DFT results

r²SCAN gives a P atom occupying a Si lattice site (next to 1 C) in GeSi6C [Amm2] (1 in 24) a length of lattice vector a of 3.677 Å, a lattice parameter b of 7.404 Å, a c of 10.37 Å, a mean distance between the dopant and the closest atom of 1.983 Å and a ΔV_atom/V_atom of -0.324 %.
r²SCAN predicts that Ce substituting for Ta in B-Ta2O5 [C2/c] (1 in 12) has a ΔE_sub of 2.16 eV.
BEEF-vdW predicts that the (11-20) surface plane of BaZnSi [P63/mmc] (6.4 Å film) has a work function of 3.40 eV.
PBEsol+DMFT predicts that Fe14CoSi [Cmmm] has a largest persistent d-electron local moment in the paramagnet of 2.048 μ_B and a maximum equal-time d-shell moment of 2.477 μ_B.
HISS predicts that the (1 0 0) surface plane of TaNi4Ga [C2/m] (4.2 Å film) (remark: doubtful: it includes the strain energy of another functional's geometry) has a specific surface energy of 2.04 J/m2.
HSE06 gives Ga substituting for Si (site 6 of 9) in Sn2Si9C [P3m1] (1 in 27) a ΔE_sub of 0.14 eV.
HSE06 gives a Br atom occupying an O lattice site (site 2 of 5) in Li4MoO5 [P-1] (1 in 20) a calculated HOMO-LUMO energy gap ΔEHL of 2.298 eV and a total spin moment ms of the cell of 1 μ_B.
HSE06 gives neutral interstitial Al in ordered ScGa2.5Al0.5 [Pbam] (32-atom cell, from the pure elements) (remark: doubtful: it includes the strain energy of another functional's geometry) an E_f of 2.58 eV.